Calculated properties

Calculations on Pt<sub>2</sub>Ru [Immm] with DFT (r2SCAN) (remark: without LO-TO splitting) yield an ω<sub>max</sub>(Γ) of 173 cm^-1. Calculations on VNb<sub>3</sub>Ta<sub>2</sub>N<sub>6</sub> [P-6m2] with PET-OMat-S (machine-learned potential) (remark: without LO-TO splitting) yield an ω<sub>max</sub>(Γ) of 651 cm^-1. Calculations on stannite-type ZnCu<sub>2</sub>SiS<sub>4</sub> with DFT (PBEsol) (remark: without LO-TO splitting) yield an ω<sub>max</sub>(Γ) of 496 cm^-1. With DFT (r2SCAN), we obtain for SnPbS<sub>3</sub> [C2/m] (same cell size and shape as BaSnS<sub>3</sub>) (remark: without LO-TO splitting) an ω<sub>max</sub>(Γ) of 354 cm^-1.